## rhombohedral In₂SeS (R3m), nanosheet, layer count 2
HSE06@PBE results
calculated band-gap energy: 1.85 eV

## hexagonal Cs₅AgS₃ (P6̄2m)
DFT-PBEsol results
calculated band-gap energy: 0.89 eV

## AlN (aluminum nitride), (101̄0) surface, film thickness 8.1 Å
SCAN results
calculated band-gap energy: 2.99 eV
experiment: bulk AlN (P63mc): band gap = 6.02 eV (298 K, direct)

## SnSi2N4 (P21/m), (010) surface, 7.6 Å film
HSE06@PBE results
calculated band-gap energy: 1.13 eV